DFT results

We ran DFT (r2SCAN) on TiW8 (I4/mmm) and found that its ΔH_f is -0.1 eV per atom.
We ran r2SCAN+SOC on the (110) surface of Sn4GeTe5 (I4) (13.9 Å film) (remark: doubtful: it includes the strain energy of another functional's geometry) and found that its γ_surf is 0.2 J/m^2.